the reaction Al(CH3CH(CH2)CH3)2(Me-amd)* → Al(CH3CH(CH2)CH3)(Me-amd)* + CH3CH(CH2)CH3* on Al/Cu-terminated η2-CuAl(001) (axes b < c < a), Me-amd: N,N'-dimethylacetamidinate | rev-vdW-DF2 | Al-C bond length in the transition state (breaking bond) 2.50 Å | ν‡ (magnitude of the imaginary frequency, fixed slab) 58 cm⁻¹ | net Bader charge of the adsorbate at the transition state -0.49 e | change in forward activation energy on including zero-point energy 0.00 eV
CH3CH(CH2)CH3 group transfer from adsorbed Al(CH3CH(CH2)CH3)(CH2CHCH2) to the Al-terminated NiAl(100) surface leaving adsorbed Al(CH2CHCH2) | rev-vdW-DF2 | Al-C bond length in the transition state (breaking bond) 3.54 Å | ν‡ (magnitude of the imaginary frequency, fixed slab) 16 cm⁻¹ | net Bader charge of the adsorbate at the transition state -2.20 e | change in forward activation energy on including zero-point energy -0.06 eV